Crystal & Space group & Case & Functional & Remark & Result \\
\hline
IrAl(110) surface, CsCl prototype, beneath a thin TiN film quenched from the melt & - & layer of 43 atoms per nm², mean of 2 samples, 101 Å² surface cell & PBEsol + SOC + Boltzmann transport & the same calculation in r2SCAN missed its lab check on pure metals; a learned potential made the layer; so thin a layer can crystallize, which makes the result depend on the cell; a wider cell would probably scatter more & diffuseness 1 - p of electron scattering (share of drift momentum lost, 0 if specular) 0.365; added resistivity times thickness per surface of a thick film (averaged over current directions) 15.84 μΩ cm nm; added resistivity times thickness per surface of a thick film (current along [001]) 9.05 μΩ cm nm; added resistivity times thickness per surface of a thick film (current along [1-10]) 22.44 μΩ cm nm \\
wurtzite AlN alloyed with Sc at 25% of the cation sites & - & (0001) film at 0% biaxial strain, one quasi-random Al36Sc12N48 cell, single domain & DFT-PBEsol & not checked against measurements & elastic constant C11 313 GPa; elastic constant C12 146 GPa; elastic constant C13 128 GPa; elastic constant C33 224 GPa; elastic constant C44 99 GPa \\
amorphous In-Ga-O with In:Ga = 3:1 & - & O atom (bonded to 4 In at 2.14 to 2.19 Å), defect-free, quenched sample 3 & HSE06 on r2SCAN geometries & such values missed their lab check; a learned potential made the glass & quadrupole coupling C_Q of ¹⁷O -1.42 MHz \\
gas-phase reaction BBr3(thf) → BBr3 + THF & - & thf: tetrahydrofuran & a collision-limit estimate on r2SCAN-D4//PBE0-D3(BJ) & not checked against measurements & log10 of an upper bound on the high-pressure rate constant in s⁻¹ (200 °C) 10.9; log10 of an upper bound on the high-pressure rate constant in s⁻¹ (300 °C) 12.3 \\
α-cristobalite SiO$_{2}$(101) surface with 4.9 single silanol groups per nm² & - & surface O atom (bonded to H and Si, and to Ga of the adsorbate; 0.1 Å below the adsorbate-free surface's top heavy atom) beside the adsorbed product of the step O-GaMe2* + H2O → O-GaMe(OH)* + CH4 (earlier: GaMe3 binds at O-H and loses Me as CH4), coverage 0.61 per nm² & HSE06 ΔSCF on r2SCAN+rVV10 geometries & its lab check passed, but had no case like this; the product may have lower forms & core-level O 1s binding energy (from the vacuum level of the adsorbate-free surface, calibrated to one measured line) 539.56 eV; core-level O 1s binding-energy shift (relative to the substrate's own line) 1.61 eV \\
amorphous Ga-Zn-O with Ga:Zn = 1:5 & - & O atom (neighbours Zn at 1.90 Å (which has 4 O), Zn at 1.94 Å (3 O), Zn at 2.01 Å (4 O), Zn at 2.06 Å (3 O); 2.82 Å from the defect) at an O vacancy (charge 0; the missing O was bonded to 4 Zn; nearest metals Zn at 1.5 Å, Zn at 1.7 Å, Zn at 2.0 Å, Zn at 2.1 Å and Zn at 2.8 Å) & LAK on r2SCAN geometries & such values missed their lab check; a learned potential made the glass; the sign means little, as η is near 1 & quadrupole coupling C_Q of ¹⁷O -2.80 MHz; field-gradient asymmetry η 0.88 \\
clean Si(111)-2×2 with adatoms & - & band of the bend of SiH bonded to four Si (2 modes per cell) at the reacting site after the step SnH4(g) → SnH3* + H* (at an adatom and the nearest rest atom (bare Si and bare Si)), 1.5 nm² cell & r2SCAN+rVV10 & the product may have lower forms & harmonic wavenumber (intensity-weighted mean) 574 cm-1; harmonic wavenumber with D in place of H 421 cm-1 \\
amorphous Ga$_{2}$O$_{3}$ & - & Ga atom (neighbours O at 1.87, 1.87, 1.89 and 2.02 Å; nearest metal Ga at 2.77 Å; 1.95 Å from the defect) at an O vacancy holding one H (charge 0; as H on metal; the missing O was bonded to 4 Ga; nearest metals Ga at 1.6 Å, Ga at 2.0 Å, Ga at 2.2 Å, Ga at 2.2 Å and Ga at 3.3 Å) & DFT (r2SCAN) & not checked against measurements; a learned potential made the glass; it may ionize in a larger cell; this method's Ga and In couplings were 30 to 70% too small in two measured radicals; the isotropic part lacks core polarization; this form is never the stable one in HSE06 & isotropic ⁶⁹Ga hyperfine coupling 887 MHz; principal ⁶⁹Ga hyperfine value (smallest in size) 853 MHz; principal ⁶⁹Ga hyperfine value (middle in size) 855 MHz; principal ⁶⁹Ga hyperfine value (largest in size) 955 MHz \\
bare W(110) & - & reaction Hf(OtBu)4 → C16H35HfO4* + H* (by C-H scission; Hf(OtBu)4 = tetrakis(tert-butoxo)hafnium) at a full inhibitor layer of acetylacetone (enol) (bound by Hacac → C5H7O2* + ½ H2; 2.7 per nm²), less one molecule per cell,, 1.48 nm² cell, gas at 10 Pa & transition-state theory on optB88-vdW//r2SCAN+rVV10 & not checked against measurements; its electronic state is in doubt; with estimated vibrations & Arrhenius activation energy of the reaction from the adsorbed state (250 °C) 0.47 eV; log10 of the rate constant of the reaction from the adsorbed state in s⁻¹ (250 °C) 5.2 \\
B/P co-doped amorphous silica (3 B and 2 P per 14 Si, Si$_{28}$B$_{6}$P$_{4}$O$_{75}$ supercell) & - & reaction P=O + HF → P(F)-OH of one molecule with one P=O bond, at one 1.45 Å bond picked as typical, with the attacked P bonded to O at 1.45, O at 1.54, O at 1.57 and O at 1.60 Å, and the double bond's O to 1 P & r2SCAN+rVV10 & barely checked against measurements; the glass is a bond-switching model; other bonds change too; probably about 0.2 eV too low, to judge by coupled cluster on molecules; the highest of 2 saddles & transition-state energy (relative to the free gas and the empty glass) 0.28 eV; activation barrier (from the molecule's lowest state beside the bond) 0.56 eV \\
homonuclear pair of neutral yttrium atoms in isolation & - & lowest electronic state found, head-on collision, by centre-of-mass energy & scalar-relativistic Hartree-Fock & not checked against measurements & distance of closest approach (at 1000 eV) 0.645 Å; distance of closest approach (at 3000 eV) 0.4627 Å \\
Zr-doped BaTiO$_{3}$ perovskite (2 Zr replacing Ti per 8 f.u.) & - & one quasi-random cell, stress-free, space group Cm, pseudocubic axes a ≤ b ≤ c & PBEsol on r2SCAN+rVV10 geometries & not checked against measurements & mean Born effective charge of Ti along a 6.04 e; mean Born effective charge of Ti along b 6.04 e; mean Born effective charge of Ti along c 5.27 e; mean Born effective charge of O along a -2.99 e; mean Born effective charge of O along b -2.99 e; mean Born effective charge of O along c -2.78 e \\
4H-SiC(0001), with one H on each top Si atom & - & reaction Si-H* + aniline → Si-NHPh* + H2, 0.98 nm² cell, gas at 10 Pa & transition-state theory on rev-vdW-DF2//r2SCAN+rVV10 & this method missed its lab check on sticking probabilities; on the hexagonally stacked one of this polytype's two terraces & log10 of the net rate per site in s⁻¹, ignoring competing reactions (150 °C) -19.6; log10 of the net rate per site in s⁻¹, ignoring competing reactions (250 °C) -16.1; log10 of the net rate per site in s⁻¹, ignoring competing reactions (350 °C) -13.6; log10 of the net rate per site in s⁻¹, ignoring competing reactions (450 °C) -11.8 \\
gas-phase dissociative electron attachment e⁻ + BMe(OiPr) → BMe + OiPr⁻ & - & - & CCSD(T)//ωB97X-D3(BJ) & not checked against measurements & thermochemical threshold energy at 0 K 2.86 eV \\
bare Ir(111) slab & - & In atom (in C2H6In; bonded to 2 C, and to 3 Ir of the surface) of the adsorbed product of the step InMe3 → InMe2* + Me*, coverage 0.98 per nm² & PBEsol ΔSCF on r2SCAN+rVV10 geometries & its lab check passed, but had no case like this; its calibration, in a metal, may not carry over; the product may have lower forms & core-level In 3d5/2 binding energy (from the Fermi level, calibrated to one measured line) 443.44 eV \\
the gas-phase reaction Se(OEt)2 → Se(OH)(OEt) + C2H4 & - & - & PBE0-D3(BJ) & not checked against measurements & reaction enthalpy at 298 K 78.5 kJ/mol; reaction entropy at 298 K and 1 bar 164 J/(mol K) \\
MgO (magnesium oxide) & - & Mg-site Ag, charge -1, no free-carrier scattering, 1e20 defects/cm³ & PBEsol (partly with r2SCAN force constants) + T-matrix and Boltzmann transport & the same calculation in r2SCAN missed its lab check on dopants that give free carriers; the defect's scattering is probably a little low & lattice thermal conductivity at 200 K 55.9 W/(m K); lattice thermal conductivity at 400 K 30.8 W/(m K); lattice thermal conductivity at 600 K 20.5 W/(m K) \\
the gas-phase dissociation ZnMe(tBu)⁺ → Zn(tBu) + CH3⁺ & - & - & ωB97M-V//ωB97X-D3(BJ) & not checked against measurements & dissociation energy at 0 K 4.98 eV \\
gas-phase reaction Zr(CH2SiMe3)(NMe2)3 → Zr(NMe2)3 + CH2SiMe3 & - & - & PBE0-D3(BJ) & not checked against measurements & bond dissociation enthalpy at 298 K 311.9 kJ/mol; reaction entropy at 298 K and 1 bar 204 J/(mol K) \\
monoclinic zirconium dioxide & - & Ca-H pair ($\mathrm{Ca_{Zr}}$–$\mathrm{H_{i}}$), charge -1, C1 symmetry & HSE06 at r2SCAN's lattice & - & bond length H-O (at the defect) 0.983 Å; distance H···O (to the nearest acceptor that the defect's H faces) 1.787 Å \\
cubic Li$_{2}$PtIn & F$\bar{4}$3m, cubic & (001) top surface, current in that plane and perpendicular to [110], single crystal with fully diffuse surfaces & r2SCAN + a Boltzmann size-effect model & not checked against measurements; its bulk resistivity comes from a calculation that missed its lab check & thin-film resistivity at 295 K (5 nm thick) 19.6 μΩ cm; thin-film resistivity at 295 K (10 nm thick) 14.4 μΩ cm; thin-film resistivity at 295 K (20 nm thick) 11.5 μΩ cm \\
scission of surface-bound CNH$_{2}$ into surface-bound NH$_{2}$ and a carbon adatom on the Al/Sc termination of Al$_{3}$Sc(111) & - & - & harmonic transition-state theory on RPBE//rev-vdW-DF2 & an adsorbed atom has sunk below the surface & log10 of the backward rate constant in s⁻¹ (300 °C, per site at unit coverages) -6.8 \\
gas-phase reaction cyclo[C(CH(CH3)2)CH2CH2CH(CH3)CH2CH] → cyclo[C(CH(CH3)2)CHCH2CH(CH3)CHCH] + H2 & - & - & PBE0-D3(BJ) & not checked against measurements & reaction enthalpy at 298 K 127.6 kJ/mol; reaction entropy at 298 K and 1 bar 125 J/(mol K) \\
In-Ga-Zn oxide (amorphous, 2:1:3 metal atomic ratio) & - & In atom (neighbours O at 2.12, 2.13, 2.13, 2.16 and 2.18 Å; nearest metal Zn at 3.13 Å; 4.85 Å from the defect) at an O vacancy (charge +1; the missing O was bonded to 3 In and 1 Zn; nearest metals Zn at 1.9 Å, In at 2.1 Å, In at 2.6 Å, In at 2.6 Å and In at 3.2 Å) & HSE06 on r2SCAN geometries & a learned potential made the glass; it may ionize in a larger cell; this form is never the stable one in HSE06 & net s spin on the atom (in its PAW sphere) 0.003 electrons; net p spin on the atom (in its PAW sphere) 0.002 electrons; net d spin on the atom (in its PAW sphere) 0.001 electrons \\